| formula | symmetry | system | functional | result | measured |
|---|---|---|---|---|---|
| PtSe6V2 | No. 12 | spin-orbit: if heavy | Eliashberg theory (on r2SCAN's linear response, with PBEsol's spin-orbit correction) | isotropic Eliashberg Tc 0.3 K; anisotropic Migdal–Eliashberg critical temperature Tc (r²SCAN, SOC-corrected where applicable) 0.5 K; electron-phonon coupling constant λ 0.43; r2SCAN logarithmically averaged phonon energy ħω_log, with the spin-orbit coupling correction if any 10.3 meV; Sommerfeld constant from r2SCAN with any spin-orbit coupling correction included 7.40 mJ/(mol K²); defect-free London length λL calculated with r2SCAN, including the spin-orbit correction if any 124 nm | - |
| GaSn2Ta5(321) surface | No. 140 | - | r²SCAN | surface formation energy 2.0 J/m^2 | - |
| Li2O12Ra2S3 | No. 198 | - | HSE | computed Eg (direct) 7.30 eV; density 4.83 g/cm3 | - |
| BaSe2 | Cmce | - | HSE06+D3 | computed Eg (direct) 2.44 eV; density 5.01 g/cm3; energy relative to competing phases 102 meV atom⁻¹ | BaSe2 (ThC2 type, C2/c): density 4.94 g/cm³ (X-ray diffraction) |
| LuPb3(221) surface | No. 221 | - | r²SCAN | surface formation energy 0.4 J/m^2 | - |
| CaMgAl4C4 | P2/m | - | r²SCAN | shear modulus G 107 GPa; E-modulus 254 GPa | - |
| As5Ge3Ta4 | No. 111 | - | GGA-PBEsol | magnetic moment 0.0 μ_B/atom | - |
| Br4CsMo | No. 14 | temperature: 300 | Boltzmann equation in r2SCAN | mean relative phonon linewidth at 300 K (r2SCAN) 5.9 %; off-diagonal share of κ_lat at 300 K with the r2SCAN meta-GGA 46 % | - |
| AuBiCu2MgPd | No. 8 | - | r²SCAN | enthalpy of formation -0.2 eV per atom | - |
| Be2O6ScTa | No. 148 | - | r²SCAN | shear modulus G 108 GPa; E-modulus 275 GPa | - |
| BBeTa(201) surface | No. 12 | - | r²SCAN | surface formation energy 3.5 J/m^2 | - |
| Li2SbSi | No. 123 | - | r²SCAN | shear modulus G 25 GPa; E-modulus 65 GPa | - |
| N2SeTi3 | No. 194 | - | r²SCAN | bulk modulus B 197 GPa | - |
| yttrium sulfide | No. 115 | - | r²SCAN | bulk modulus B 88 GPa | - |
| C4Hf3Sc | No. 65 | - | r²SCAN | density 10.42 g/cm3; E_coh per atom 7.61 eV per atom; total DOS at the Fermi energy 0.274 per eV per atom | - |
| LiBe3NOF8 | R3 | - | r2SCAN+D3 | enthalpy of formation -2.8 eV per atom | - |
| K2SnSi3O9·H2O | No. 19 | - | r²SCAN | density 3.10 g/cm3; energy relative to competing phases -6 meV atom⁻¹; E_coh per atom 5.31 eV per atom | - |
| ordered Mg0.5Zn0.5SiP2 | No. 17 | - | r2SCAN+rVV10 | enthalpy of formation -0.4 eV per atom | - |
| MoSiTc2 | No. 123 | - | GGA-PBEsol | enthalpy of formation -0.2 eV per atom | - |
| ZnAlAsSe | R3m | - | HSE | computed Eg (direct) 2.47 eV; computed band gap including spin-orbit coupling 2.36 eV | - |
| HP3Si | No. 146 | - | r2SCAN, of the electrons alone, at long wavelengths | double refraction 0.162; refraction index 3.010 | - |
| GaHf3N | No. 63 | - | GGA-PBEsol | shear modulus G 102 GPa; E-modulus 255 GPa | - |
| lead bromochloride | No. 62 | - | r²SCAN | magnetic moment 0.0 μ_B/atom | - |
| Cu3Ir2(01-18) surface | No. 166 | - | GGA-PBEsol | surface formation energy 2.2 J/m^2 | - |
| Ru3ScTi2 | No. 123 | - | GGA-PBEsol | electrical resistivity due to phonon scattering at 300 K along the least resistive direction, with spin-orbit interaction 4.57 micro-ohm cm; ρ_max/ρ_min over crystal directions (SOC included) 1.13; electrical resistivity due to phonon scattering at 77 K in the Ziman approximation, with spin-orbit interaction 0.58 micro-ohm cm; temperature coefficient of the phonon-limited resistivity at 300 K with spin-orbit coupling 0.380 % per K; electron transport lifetime τtr at 300 K (Drude model, SOC included) 37.5 fs; plasma frequency (PBEsol+SOC) 5.24 eV | - |
| Cu2MnF6 | C2/m | - | r2SCANh | site magnetic moment (max.) 4.18 Bohr magnetons; magnetization 0.00 T; FM stabilisation energy against the most favourable competing order -24 meV per magnetic atom | - |
| Au2CdO4 | No. 88 | temperature: 300, grain: 50 | Boltzmann equation in PET-MAD, on a structure that the potential relaxed and DFT didn't | direction-averaged lattice thermal conductivity at 300 K from the phonon BTE with a machine-learning interatomic potential 6.55 W/m·K; κph at 300 K along the most thermally conductive direction, from the BTE using a machine learning potential (MLP) 6.85 W/m·K; smallest principal value of the MLIP-based BTE lattice thermal conductivity tensor at 300 K 5.96 W/m·K; ratio of maximum to minimum directional lattice thermal conductivity at 300 K from the Boltzmann transport equation with a machine learning interatomic potential 1.15; average isotopically pure lattice thermal conductivity at 300 K (BTE, machine-learning potential) 6.60 W/m·K; average phonon linewidth as a percentage of frequency at 300 K from a BTE calculation with a machine learning potential (MLP) 1.40 % | - |
| Ni5Cu2Be5Zn2 | P4/mmm | - | r²SCAN | density 7.28 g/cm3; energy relative to competing phases 33 meV atom⁻¹; E_coh per atom 4.10 eV per atom; total DOS at the Fermi energy 0.29 per eV per atom | - |
| AgO2Sc | No. 166 | - | r²SCAN | enthalpy of formation -2.4 eV per atom | - |
| Ag2O12V3YZn2 | No. 142 | - | r²SCAN | shear modulus G 41 GPa; E-modulus 110 GPa | - |
| ordered In0.25Ga0.75Sb(310) surface | No. 215 | - | r2SCAN+rVV10 | surface formation energy 0.7 J/m^2 | - |
| aluminum antimonate | No. 109 | temperature: 300 | HSE | κph at 300 K along the most thermally conductive direction, from the BTE at the HSE06 level 31.00 W/m·K; average lattice thermal conductivity without isotope scattering at 300 K from the Boltzmann transport equation using HSE06 28.44 W/m·K; 4-phonon scattering normalised by total scattering for heat-transporting modes at 300 K (phonon Boltzmann equation, HSE06 hybrid DFT) 1.9 %; Λ50 at 300 K (phonon BTE, HSE06) 80.6 nm; κph(300 K) along a from HSE06 Boltzmann transport calculations 26.86 W/m·K; κph,b (300 K, HSE06 BTE) 26.86 W/m·K | - |